First-principles data

O interstitial at the asymmetric Σ27 (1 -4 1)/(-11 -4 5) grain boundary in fcc Rh (35.4° misorientation), site ranked 1 of 146 from the most stable by a learned potential, 1.09 solute atoms per nm² by r2SCAN (remark: not checked against measurements) -> E_seg relative to the most stable site in bulk Rh (negative if bound) -2.08 eV